Simulation summary

amorphous Nb48Al37La8Si7 oxide
functional: r²SCAN with HSE06's shift
remark: a learned potential made the glass
computed Tauc gap: 4.39 eV
refractive index at 633 nm: 1.970

amorphous Hf0.59Si0.41O2
functional: r2SCAN
remark: a learned potential made the glass
static dielectric constant: 11.5